Computed values

Pd₂Ni₂GeSi₃ (space group Pm)
functional: GGA-PBEsol
D(E) averaged from about 0.2 eV below to about 0.2 eV above E_F: 0.325 states/eV per atom

BeZn2S2Se (space group P3m1)
functional: PET-OMAD-S (machine-learned potential)
bulk modulus K: 75 GPa

TaOS (space group Pmn2₁)
functional: GGA-PBEsol
maximum first-shell S–neighbour separation r_max: 2.567 Å

Nb3ZrO8 (space group I-42m)
functional: GGA-PBE
theoretical band gap E_g: 0.0 eV

Bi₂Te₃, freestanding sheet, +1% in-plane biaxial strain
functional: GGA-PBEsol
remark: without LO-TO splitting
highest Γ-point phonon frequency: 144 cm⁻¹

MnPS₃ (space group C2/m)
functional: r²SCAN+rVV10
total magnetic moment per atom: 0.0 μB per atom

GaBP₂ (space group R3m), (0001) in-plane biaxial strain of -4.5%, no out-of-plane cell relaxation
functional: r²SCAN
⟨d_NN⟩: 2.029 Å
shortest Ga–X distance (X in the first shell): 2.201 Å
maximum first-shell Ga–neighbour separation r_max: 2.296 Å

GeSi₇C₈ (space group P3m1)
functional: MACE-MPA-0 (machine-learned potential)
volume per atom: 11 Å³ per atom